## a regular Ge-Ge bond with added F near the interface of nitrided GeO2 on Ge(001), 1.1 Å into the Ge from interface 2
HSE results
remark: one site in one model; its rebonding leaves an atom further out short of a bond; not checked against measurements
detachment energy of fluorine as a free atom, with the charge state staying at +1: 4.67 eV

## V_P + F near the Al₂O₃/InP(001) interface with In termination, 2.0 Å beneath interface 1 in InP, upper cation-terminated (001) InP–Al₂O₃ interface
HSE results
remark: one site in one model; includes a wider rearrangement of the stack; not checked against measurements
detachment energy of fluorine as a free atom, with the charge state staying at -1: 4.60 eV
F binding energy Eb (free-atom reference, EF at the InP VBM, positive = bound): 4.92 eV